Computed values

r2SCAN with spin–orbit coupling predicts that Cu$_{2}$CdSiS$_{4}$ in Pmn2$_{1}$ has a VB spin splitting of 1 meV, an α (VB spin splitting) of 0.09 eV Å and a conduction-band spin splitting of 0.00 meV.

r2SCAN with spin–orbit coupling predicts that C$_{21}$H$_{48}$N$_{3}$NaZn in P1 has a VB spin splitting of 0.00 meV and a conduction-band spin splitting of 0.00 meV.

r2SCAN with spin–orbit coupling gives the cesium tin hydride CsSnH in P2$_{1}$/m a VB spin splitting of 0.00 meV, an α (VB spin splitting) of 0.00 eV Å, a conduction-band spin splitting of 0.00 meV and a linear spin-splitting coefficient of the conduction band of 0.00 eV Å.

r2SCAN with spin–orbit coupling gives C$_{7}$H$_{15}$B$_{10}$N in P$\bar{1}$ a VB spin splitting of 0.00 meV, an α (VB spin splitting) of 0.00 eV Å, a conduction-band spin splitting of 0.00 meV and a linear spin-splitting coefficient of the conduction band of 0.00 eV Å.

r2SCAN with spin–orbit coupling gives the rubidium calcium lead chloride Rb$_{3}$CaPb$_{2}$Cl$_{9}$ in P$\bar{3}$m1 a VB spin splitting of 0.00 meV, an α (VB spin splitting) of 0.00 eV Å, a conduction-band spin splitting of 0.00 meV and a linear spin-splitting coefficient of the conduction band of 0.00 eV Å.

r2SCAN with spin–orbit coupling predicts that CsScSnF6 in P3 has a VB spin splitting of 4 meV and a conduction-band spin splitting of 0.00 meV.

r2SCAN with spin–orbit coupling gives GaO in Immm a VB spin splitting of 0.00 meV, an α (VB spin splitting) of 0.00 eV Å, a conduction-band spin splitting of 0.00 meV and a linear spin-splitting coefficient of the conduction band of 0.00 eV Å.

r2SCAN with spin–orbit coupling predicts that LiZn(CO3)(OH) in Pmn21 has a VB spin splitting of 0.00 meV and a conduction-band spin splitting of 0.00 meV.

r2SCAN with spin–orbit coupling predicts that H2 Po1 Th1 in Pmmn, orthorhombic has a VB spin splitting of 0.00 meV, an α (VB spin splitting) of 0.00 eV Å, a conduction-band spin splitting of 0.00 meV and a linear spin-splitting coefficient of the conduction band of 0.00 eV Å.

r2SCAN with spin–orbit coupling predicts that AgGaAl4S8 in P-42m has a VB spin splitting of 0.00 meV and a conduction-band spin splitting of 0.00 meV.

r2SCAN with spin–orbit coupling predicts that C12H12BBrCdN8 in P4/n has a VB spin splitting of 0.00 meV, an α (VB spin splitting) of 0.00 eV Å, a conduction-band spin splitting of 0.00 meV and a linear spin-splitting coefficient of the conduction band of 0.00 eV Å.

r2SCAN with spin–orbit coupling gives the francium sodium bromide Fr$_{3}$NaBr$_{4}$ in Cmmm a VB spin splitting of 0.00 meV, an α (VB spin splitting) of 0.00 eV Å, a conduction-band spin splitting of 0.00 meV and a linear spin-splitting coefficient of the conduction band of 0.00 eV Å.